Simulation summary

[HSE06 ΔSCF on r2SCAN geometries] low-density non-crystalline InGaZnO4 (mass density 5.24 g/cm³), O atom (of a hydroxyl; neighbours Zn at 2.12 Å (which has 4 O), In at 2.29 Å (5 O), In at 2.60 Å (6 O); H at 0.986 Å; 0.99 Å from the defect) at interstitial H (charge +1; as a hydroxyl; nearest metals Zn at 2.6 Å, Zn at 2.6 Å, In at 2.8 Å, In at 2.9 Å and Ga at 3.2 Å) (remark: a learned potential made the glass; without the cell's charged background, about 0.2 eV higher per unit of positive charge): O 1s binding energy relative to the average for oxygen in the defect-free film = 0.45 eV